First-principles data

Formula  Space group  Case  Theory  Remark  Result
water attack on cluster-modeled InN (In(OH)<sub>2</sub>(H<sub>2</sub>O)-NHIn(OH)<sub>2</sub>(H<sub>2</sub>O)) with In-N bond rupture in aqueous solution  -  hydrolyzed in pure water, 3 more waters included explicitly  r2SCAN-D4/SMD//B3LYP-D4  this method missed its lab check; includes the metal's uptake of water; the metal may hold too few waters; forms with a further bridge, which can be much lower, were left out  Gibbs energy of the reactant complex relative to the separated reactants (25 °C) -46.1 kJ/mol; Gibbs energy of the transition state relative to the separated reactants (In-N breaks and H transfer, 25 °C) 4.8 kJ/mol; Gibbs energy of the product complex relative to the separated reactants (25 °C) -53.8 kJ/mol
hydroxylated monoclinic HfO2(-111), with 2.3 terminal OH and 2.3 bridging OH per nm²  -  Cl atom (in AlClHO; bonded to Al) of the adsorbed product of the step O-AlMeCl* + H2O → O-AlCl(OH)* + CH4 (earlier: AlMe2Cl monomer binds at O-H and loses Me as CH4), coverage 0.76 per nm²  PBEsol ΔSCF on r2SCAN+rVV10 geometries  not checked against measurements; the product may have lower forms  core-level Cl 2p3/2 binding-energy shift (relative to Cl bonded to Al in gaseous AlMe2Cl) -0.90 eV
gallium monoarsenide  -  C<sub>As</sub>–Te<sub>As</sub>, charge 0, Cs symmetry, local vibrational mode: the 3rd highest of 3, mainly a stretch of Ga-C  r2SCAN meta-GGA  -  isotope shift of the harmonic wavenumber (¹³C in place of ¹²C at the defect's C) -20.4 cm-1
hydroxylated (-111) surface of monoclinic ZrO<sub>2</sub> with 4.5 bridging OH groups per nm²  -  N atom (bonded to 2 C and Sn; one of 2 alike) of intact adsorbed Sn(NMe2)4, adsorbed at a surface density of 0.75 × 10¹⁴ per cm²  PBEsol ΔSCF on r2SCAN+rVV10 geometries  not checked against measurements; a bond of the surface opens  core-level N 1s binding-energy shift (relative to N bonded to 2 C and Sn in gaseous Sn(NMe2)4) -1.27 eV
bare Mo(110)  -  band of the skeletal bend at CH bonded to two C and two Mo (the lower in wavenumber of 2 such; 2 modes per cell) at the reacting site before the step C5H5* + H* → CpH (earlier: CpH dissociates at a bond to H), 1.1 nm² cell  GGA-PBEsol  not checked against measurements  infrared intensity (per cell, field normal to the surface) 0.0 km/mol
single Ni adatom at a close-packed step of Pt(100)  -  -  RPBE  the same calculation in r2SCAN+rVV10 missed its lab check on metal adatoms  adsorption energy at the step's foot, from the free atom (negative if bound) -4.032 eV
water-induced Si–Si bond scission in the Si(OH)<sub>3</sub>-SiH<sub>2</sub>SiH<sub>3</sub> cluster model of silicon in aqueous solution  -  associative pathway in pure water, 3 extra explicit H2O  DLPNO-CCSD(T)/CBS//B3LYP-D4 plus ωB97M-V/SMD solvation  this method missed its lab check  Gibbs energy barrier at 25 °C (largest rise from the reactants or any minimum reached first) 102.8 kJ/mol; log10 of the Eyring rate per bond in s⁻¹ (25 °C, in pure water) -5.2
the reaction Ir(cod)(Cp)* → Ir(cyclo[CCH2CH2CHCHCH2CH2CH])(Cp)* + H* on Ir(111) precovered with 1.2 (Cp) per nm²  -  1.61 nm² cell, cod: 1,5-cyclooctadiene  rev-vdW-DF2  this method missed its lab check on clean surfaces' barriers  activation barrier from the adsorbed reactant 0.69 eV
reaction Hf(NH3)Cp2Cl* → Hf(NH3)Cp2* + Cl* on Hf/N-terminated HfN(100)  -  -  rev-vdW-DF2  -  Hf-Cl distance in the transition state (breaking bond) 3.31 Å; magnitude of the transition state's imaginary frequency (rigid slab) 75 cm-1; net Bader charge on the adsorbate in the transition state -0.50 e; zero-point correction to the forward barrier 0.05 eV
the reaction Ru(CO)4* → Ru(CO)3* + CO* on Ru/Si-terminated CsCl-type RuSi(110) precovered with 5.1 Cl per nm²  -  0.97 nm² cell  harmonic transition-state theory on optB88-vdW//rev-vdW-DF2  the same calculation in rev-vdW-DF2 missed its lab check on clean surfaces' barriers; the barrier may be too high, as the path starts above the reactants' lowest state; the saddle has no imaginary mode on a rigid slab; the layer rearranges into a higher form than its reference, and a lower one may exist; may be too fast, as any rise to the separated fragments isn't counted  log10 of the reaction probability per collision from the gas (300 °C, if the layer doesn't block it) 0.0
substitutional V on the Ru site in amorphous Ru<sub>80</sub>P<sub>20</sub>  -  unweighted average over sites  RPBE on r2SCAN geometries  the same calculation in r2SCAN missed its lab check; a learned potential made the glass; sites were chosen for an easy hop of the host's atom  activation energy of the vacancy hop relative to Ru's own (barrier difference less binding) -0.23 eV
hydroxylated (101) face of α-cristobalite SiO<sub>2</sub> with 4.9 OH nm⁻² present as single silanols  -  band of the antisymmetric Mo-C stretch of C bonded to Mo and O (mixed with the skeletal bend at C bonded to Mo and O; skeletal bend at Mo bonded to five C and O; 3 modes per cell) at the reacting site after the step Mo(CO)6 → Mo(CO)5* + CO, 1.6 nm² supercell  rev-vdW-DF2  such values missed their lab check in r2SCAN+rVV10; the product may have lower forms; less sure, as it couples to atoms that were held  harmonic wavenumber (intensity-weighted mean) 366 cm-1
HF-induced Si–H bond breaking in the silicon model cluster Si(SiH<sub>3</sub>)<sub>3</sub>–H in water  -  4 additional explicit water molecules, 1 M etchant, associative mechanism  DLPNO-CCSD(T)/CBS//B3LYP-D4 plus ωB97M-V/SMD solvation  this method missed its lab check  Gibbs energy barrier at 25 °C (largest rise from the reactants or any minimum reached first) 106.6 kJ/mol; log10 of the Eyring rate per bond in s⁻¹ (25 °C, 1 mol/L of etchant) -5.9
3C-SiC  F-43m  Cu on C's site, neutral, 3 unpaired electrons  r2SCAN + T-matrix  not checked against measurements; leaves out scattering by the defect's spin or reorientation  lowest resonant phonon-scattering frequency (sharp or broad, from the scattering phase shifts) 4.2 THz
SiH3SiHSiH3 adsorbed on Si-terminated Mo3Si(110) precovered with 3.0 CO per nm²  -  1.35 nm² cell  r2SCAN+rVV10//rev-vdW-DF2  the same calculation in rev-vdW-DF2 missed its lab check on clean surfaces; an adsorbate has partly split  formation energy (against SiH4(g) and H2(g)) -2.23 eV; change in adsorption energy from the clean surface (positive if weaker) -0.01 eV
wurtzite ZnO(10-10) fluorinated to 11.9 F/nm²  -  surface Zn atom (bonded to 2 F and 2 O, and to Cl of the adsorbate; 1.3 Å below the adsorbate-free surface's top heavy atom) beside reacted TiCl4 (split into Cl3Ti (on F, O and Zn) and Cl (on Zn)), adsorbed at a surface density of 0.75 × 10¹⁴ per cm²  r2SCAN ΔSCF on r2SCAN+rVV10 geometries  its lab check passed, but had no case like this; the surface is metastable, as it has a lower form; other products may be lower  core-level Zn 2p3/2 binding-energy shift (relative to the substrate's own line) 0.67 eV; initial-state part of the Zn 2p3/2 shift (relative to the substrate's own line) 0.09 eV; final-state (screening) part of the Zn 2p3/2 shift (relative to the substrate's own line) 0.58 eV
reaction Rh(EtCp)(chd)* + H* → Rh(chd)* + EtCpH* on Rh(100)  -  EtCpH: 1-ethylcyclopentadiene, chd: 1,3-cyclohexadiene  RPBE//rev-vdW-DF2  this method puts whole depositions too far uphill  reaction energy (each species adsorbed separately) -1.21 eV
reaction Al(Me-amd)Cl2* → Al(Me-amd)Cl* + Cl* on Al-terminated Ni2Al3(10-11)  -  Me-amd: N,N'-dimethylacetamidinate  RPBE//rev-vdW-DF2  the barrier may be far too high, as the path may not begin at the reactant's lowest pose  activation barrier from the adsorbed reactant 0.16 eV; energy of the transition state relative to the gas-phase reactant -0.60 eV
normal Si-N bond near the interface of a nitrided SiO<sub>2</sub> layer on the polar faces of 4H-SiC  -  1.6 Å into the amorphous SiO2 from interface 1, the Si face, (0001), of 4H-SiC against nitrided SiO2, total charge 0, reaction: Si-N + HF → Si-F + H-N  HISS + transition-state theory with a kT/h prefactor  one path at one site in one model; may include a change elsewhere in the stack; not checked against measurements  log10 of the zero-point-corrected forward rate per second (at 125 °C) -2.2; log10 of the zero-point-corrected forward rate per second (at 400 °C) 4.2; log10 of the zero-point-corrected reverse rate per second (at 125 °C) -3.9; log10 of the zero-point-corrected reverse rate per second (at 400 °C) 3.2
bare (110)-oriented RuAl surface  -  ordered monolayer of the carboxylic acid C13H10O2 (R-COOH → RCOO* + ½ H2, R = biphenyl-4-yl), 3.19 molecules/nm², 2 per cell  rev-vdW-DF2  r2SCAN+rVV10's magnetism here may be an artefact  mean number of bonds to the surface 2.5 per molecule; mean bond length from the molecule's O to the surface's Al 1.90 Å; mean bond length from the molecule's O to the surface's Ru 2.17 Å
TiN  Fm-3m  Os migration by the interstitial mechanism  RPBE on r2SCAN geometries  not checked against measurements  migration barrier (in all three dimensions) 0.90 eV; solution energy at the highest saddle (against bulk Os) 11.16 eV
gaseous BMe2(OPh)  -  name: dimethyl(phenoxy)borane  binary-encounter-Bethe (BEB) theory on Hartree-Fock orbitals with an ωB97M-V threshold  not checked against measurements  total electron-impact ionization cross section at 10 eV 0.326 Å²; total electron-impact ionization cross section at 12 eV 1.03 Å²; total electron-impact ionization cross section at 15 eV 2.60 Å²; total electron-impact ionization cross section at 20 eV 6.83 Å²; total electron-impact ionization cross section at 30 eV 13.5 Å²; total electron-impact ionization cross section at 50 eV 19.3 Å²
the reaction Ru(dmbd)(CO)3* → Ru(CH3C(CH2)C(CH2)CH2)(CO)3* + H* on Ru(10-15) precovered with 11.8 H per nm²  -  1.69 nm² cell, dmbd: 2,3-dimethylbutadiene  rev-vdW-DF2  this method missed its lab check on clean surfaces' barriers; the clean surface was searched harder than the layer; it binds differently on the clean surface  energy of the transition state less that on the clean surface, both relative to the gas 3.15 eV
a regular Si-O bond near the interface of SiO2 on relaxed Si0.25Ge0.75(001)  -  2.1 Å into the amorphous SiO2 from interface 1, total charge 0, reaction: among the atoms of Si-O + H2, a step that breaks Si-O and H-H and forms Si-H and O-H  RPBE  one path at one site in one model; not checked against measurements  reaction energy (final less initial state) 1.82 eV
amorphous In-Ga-Zn oxide (In:Ga:Zn = 3:1:2)  -  O atom (bonded to 3 In and 1 Zn; 3.81 Å from the defect) at interstitial H (charge -1; as a hydroxyl; nearest metals Ga at 2.3 Å, Zn at 2.5 Å, In at 2.6 Å, In at 2.8 Å and Zn at 2.8 Å)  LAK on r2SCAN geometries  such values missed their lab check; a learned potential made the glass; it may ionize in a larger cell; metals trap two of the electrons, and in HSE06 such forms are almost never as stable as charge +1  quadrupole coupling C_Q of ¹⁷O -1.90 MHz
anatase (titanium(IV) oxide)  -  F<sub>O</sub>–N<sub>O</sub>, charge +1, spin 1/2, about Cs symmetry, nucleus: F with 3 Ti at 2.05 to 2.26 Å, part of the defect, 2.54 Å from the atom with the most spin  DD-PBE0 on HSE06 geometries  this charge is never the stable one  isotropic ¹⁹F hyperfine coupling a -8.93 MHz; axial ¹⁹F hyperfine coupling b (A∥ = a + 2b) -4.51 MHz; net spin on the atom (in its Voronoi cell) 0.002 electrons
otherwise H-covered diamond(001)-2×1  -  reaction SiH3* → SiH3(g) (desorption of a radical) at a surface C atom, a neighbouring C bears H, 1.01 nm² cell  rev-vdW-DF2//r2SCAN+rVV10  not checked against measurements  desorption energy 3.58 eV
indium gallium zinc oxide  No. 10  Mg<sub>Zn</sub>–W<sub>In</sub>, Ga and Zn ordered in rows, charge +1, spin 1, on the In site with 6 O at a mean 2.19 Å, about C1 symmetry, nucleus: W with 6 O at 2.02 to 2.12 Å, part of the defect and with the most spin  PBEsol on HSE06 geometries  transition-metal guests' couplings missed their lab check; sensitive to the k-mesh; rough, as it's sensitive to the k-mesh; the orbital term is left out, and may be large; the isotropic part lacks core polarization  axial ¹⁸³W hyperfine coupling b (A∥ = a + 2b) 15.4 MHz
cubic diindium trioxide  -  C<sub>O</sub>–Ti<sub>In</sub>, charge +1, on the In site with 6 O at 2.13 to 2.23 Å, atom: O with 1 C at 1.53 Å, 1 Ti at 2.03 Å and 2 In at 2.40 to 2.42 Å, 1.5 Å from the defect  HSE06 ΔSCF on r2SCAN geometries  such values missed their lab check  core-level O 1s binding-energy shift (relative to the perfect crystal) 1.53 eV
single W adatom on 3% biaxially tensile-strained Au(111)  -  -  GGA-PBEsol  the same calculation in r2SCAN+rVV10 missed its lab check on metal adatoms; the adatom is metastable, as it's lower once it enters or rearranges the surface  adsorption energy from the free atom (negative if bound) -4.117 eV
reactant complex of the gas-phase oxidative addition MoHCp(CO)2 + CH3OH → MoH2(CH3O)Cp(CO)2  -  in the singlet electronic state  PBE0-D3(BJ)//ωB97X-D3(BJ)  not checked against measurements  enthalpy at 298 K relative to the separated reactants -91.2 kJ/mol
β-Si3N4(0001) with 6.0 OH and 6.0 NH per nm²  -  band of the antisymmetric Si-C stretch of CH3 bonded to Si (mixed with the rock of CH3 bonded to Si; one mode per cell) at the reacting site after the step O-H* + SiMe3(NMe2) → O-SiMe3* + HNMe2, 1.5 nm² cell  GGA-PBEsol  not checked against measurements; the product may have lower forms  infrared intensity (per cell, field normal to the surface) 0.1 km/mol